DFT results

Calculations on YHfSbO6 (P-31c) with r2SCAN shifted to the HSE06 gap yield an ordinary refractive index at 589 nm of 1.96 and a refractive index nc at 589 nm of 1.87. Calculations on Tl3PmHo2Se6 (C2/m) with r2SCAN+rVV10 shifted to the HSE06 gap yield a refractive index along the b axis at 589 nm of 2.97, a refractive index at 589 nm for light polarized along a of 2.97 and a refractive index along c* at a wavelength of 589 nm of 3.07. With r2SCAN+U shifted to the HSE06 gap, we obtain for iron(III) tantalate (FeTaO4) (Cmmm) a refractive index at 589 nm for light polarized along a of 2.44, a refractive index along the b axis at 589 nm of 2.21 and a refractive index nc at 589 nm of 2.43. Calculations on Zn2NiTa2O8 (C2/c) with r2SCAN+U shifted to the HSE06 gap yield a real part of the refractive index at 589 nm with the electric field 19° off the a axis of 2.09, a refractive index along the b axis at 589 nm of 2.10 and a refractive index (589 nm, 18° from c) of 2.13. Calculations on Sr2ZnPdO5 (Cmc21) with r2SCAN shifted to the HSE06 gap yield a refractive index at 589 nm for light polarized along a of 2.64, a refractive index along the b axis at 589 nm of 2.45 and a refractive index nc at 589 nm of 2.27. With r2SCAN shifted to the HSE06 gap, we obtain for FeSeS (P2/m) a refractive index along the b axis at 589 nm of 4.69, a refractive index (589 nm, 33° from c) of 4.96 and a real part of the refractive index at 589 nm with the electric field 31° off the a axis of 6.28. Calculations on Cs2TcI4Br2 (C2/m) with r2SCAN+rVV10 shifted to the HSE06 gap yield a real part of the refractive index at 589 nm with the electric field 28° off the a axis of 2.41, a refractive index (589 nm, 44° from c) of 2.69 and a refractive index along the b axis at 589 nm of 3.34. With r2SCAN shifted to the HSE06 gap, we obtain for K3Tb2ErO6 (C2/m) a refractive index along c* at a wavelength of 589 nm of 1.78, a refractive index at 589 nm for light polarized along a of 1.86 and a refractive index along the b axis at 589 nm of 1.86. With r2SCAN shifted to the HSE06 gap, we obtain for Pr(SO4)Cl (P21/c) a real part of the refractive index at 589 nm with the electric field 13° off the a axis of 1.78, a refractive index (589 nm, 37° from c) of 1.79 and a refractive index along the b axis at 589 nm of 1.81. With r2SCAN shifted to the HSE06 gap + SOC, we obtain for C4H10I3NOPb (P212121) a refractive index at 589 nm for light polarized along a of 2.32, a refractive index along the b axis at 589 nm of 2.25 and a refractive index nc at 589 nm of 2.13. Calculations on CsBC4N4 (I41/a) with r2SCAN shifted to the HSE06 gap yield an ordinary refractive index at 589 nm of 1.56 and a refractive index nc at 589 nm of 1.54. Calculations on Ca3Si8P14 (P21/c) with r2SCAN shifted to the HSE06 gap yield a refractive index nc at 589 nm of 3.46, a refractive index along the b axis at 589 nm of 3.60 and a RI (589 nm, ⊥ bc plane) of 3.67. With r2SCAN+U shifted to the HSE06 gap, we obtain for ScV(PO4)2 (C2/m) a refractive index along the b axis at 589 nm of 1.74, a refractive index (589 nm, 7° from c) of 1.80 and a n (λ = 589 nm, E nearly ⊥ bc) of 1.88. Calculations on Li2PaUO6 (R-3) with r2SCAN shifted to the HSE06 gap yield an ordinary refractive index at 589 nm of 2.00 and a refractive index nc at 589 nm of 2.03. Calculations on Na2SrSnS4 (R3c) with r2SCAN shifted to the HSE06 gap yield an ordinary refractive index at 589 nm of 2.18 and a refractive index nc at 589 nm of 2.22. With r2SCAN shifted to the HSE06 gap, we obtain for Ag3SbS4 (I-42m) an ordinary refractive index at 589 nm of 3.17 and a refractive index nc at 589 nm of 3.16. With r2SCAN shifted to the HSE06 gap, we obtain for BaHf(BO3)2 (R-3) an ordinary refractive index at 589 nm of 1.80 and a refractive index nc at 589 nm of 1.72. As measured, MnS (Fm-3m) has a refractive index of 2.7 (at 589 nm, 298 K). As measured, MnS (alabandite, Fm-3m) has a refractive index of 2.7 (at 671 nm). With r2SCAN shifted to the HSE06 gap, we obtain for manganese monosulfide (MnS) (Amm2) a refractive index at 589 nm for light polarized along a of 2.69, a refractive index along the b axis at 589 nm of 2.63 and a refractive index nc at 589 nm of 2.55. With r2SCAN+rVV10 shifted to the HSE06 gap, we obtain for NaPuSn2Cl8 (P-1) a real part of the refractive index at 589 nm with the electric field 22° off the a axis of 1.84, a RI at 589 nm (vibration direction 37° from b) of 1.88 and a refractive index (589 nm, 33° from c) of 1.90. Calculations on C34H22N6O14Zn4 (P-1) with r2SCAN+rVV10 shifted to the HSE06 gap yield a RI at 589 nm (vibration direction 41° from b) of 1.67, a real part of the refractive index at 589 nm with the electric field 15° off the a axis of 1.86 and a refractive index (589 nm, 27° from c) of 1.95. Calculations on EuAl4S7 (Pmn21) with r2SCAN shifted to the HSE06 gap yield a refractive index at 589 nm for light polarized along a of 2.08, a refractive index along the b axis at 589 nm of 2.05 and a refractive index nc at 589 nm of 2.05. With r2SCAN+rVV10 shifted to the HSE06 gap, we obtain for Cs5PmO4 (Pmmn) a refractive index at 589 nm for light polarized along a of 1.90, a refractive index along the b axis at 589 nm of 1.86 and a refractive index nc at 589 nm of 1.87. With r2SCAN shifted to the HSE06 gap, we obtain for SrB2S4 (Cccm) a refractive index at 589 nm for light polarized along a of 2.32, a refractive index along the b axis at 589 nm of 2.17 and a refractive index nc at 589 nm of 2.17. Calculations on ZnCoMnF6 (P-31c) with r2SCAN+U shifted to the HSE06 gap yield an ordinary refractive index at 589 nm of 1.55 and a refractive index nc at 589 nm of 1.52.